Simulation summary

Formula	Symmetry	System	Method	Remark	Result
(11$\bar{2}$0) Zn$_{2}$HgCd$_{2}$Se$_{5}$ surface	R3m	6.3 Å film	HISS	-	electron affinity 3.86 eV
Hf2Zr2N3	P-1	S substituting for N (next to 2 Hf and 4 Zr), 1 in 12	DFT (r2SCAN)	doubtful	energy of substitution 2.13 eV
SnSb$_{2}$Te$_{4}$	R$\bar{3}$m	vanadium on the Sb site, 1 in 8	hybrid DFT (HSE06)	doubtful	total magnetic moment per cell 2.002 Bohr magnetons
(1 0 0) BiIn$_{2}$Sr surface	Pmmn	7.3 Å film	DFT (r2SCAN)	-	surface formation energy 0.38 J m-2
AlInP$_{2}$	Pm	Cd on the In site (site 3 of 3), 1 in 6	DFT (r2SCAN)	-	unit-cell parameter a 7.015 Å; b-axis length 3.970 Å; c-axis lattice parameter 9.870 Å; ⟨d$_{NN}$⟩ (dopant site, 4-fold coordination) 2.543 Å; relative variation of the volume per atom -0.210 %
SrCsSb	P4/nmm	-	PBEsol+D3(BJ)	-	conduction-band effective mass 0.21 m_0
Ir$_{3}$Ge	I4/mcm	Ru on the Ir site (12-fold site), 16.7% Ru	DFT (r2SCAN)	-	density of states within about 0.4 eV of the Fermi energy 0.785 states/eV per atom
(1 0 1) InAgBa$_{4}$ surface	P4/mmm	7.9 Å film	r2SCAN+SOC	doubtful: it includes the strain energy of another functional's geometry	surface formation energy 0.39 J m-2
CuCo$_{3}$	P4/mmm	-	PET-OMat-S (machine-learned potential)	without LO-TO splitting	highest-frequency Γ mode without LO–TO splitting 260 1/cm
(0 0 1) WTa$_{2}$ surface	I4/mmm	9.8 Å film	r2SCAN+SOC	-	density of states within about 0.2 eV of the Fermi energy 0.640 states/eV per atom
PtPS	P2$_{1}$3	-	DFT (PBEsol)	-	mean atomic volume 16.2 Å³ per atom
GaGe2Sb	I-42d	(110) surface, 10.4 Å film	DFT (LDA)	-	work function Φ 4.49 eV
(11$\bar{2}$0) Ni$_{2}$PdCo surface	P$\bar{6}$m2	7.7 Å film	vdW-DF-C09	-	density of states within about 0.2 eV of the Fermi energy 1.382 states/eV per atom; near-E$_{F}$ spin polarization -73.70 %; maximum site-projected spin moment 1.937 Bohr magnetons
PtK$_{3}$H$_{5}$	P4/mbm	Li on the Pt site, 1 in 4	DFT (r2SCAN)	-	total magnetic moment per cell 1 Bohr magnetons; maximum site-projected spin moment 0.111 Bohr magnetons
Ni$_{2}$PdIrSi$_{2}$	P4mm	-	DFT (LDA)	-	density of states within about 0.4 eV of the Fermi energy 0.402 states/eV per atom
Co$_{6}$Hf$_{3}$B$_{3}$SiGe$_{2}$	Fmm2	-	r2SCAN+rVV10	-	density of states within about 0.4 eV of the Fermi energy 0.438 states/eV per atom; HfCo$_{2}$BSi–HfCo$_{2}$BGe mixing energy (I4mm endmembers as reference) 2.934 meV atom⁻¹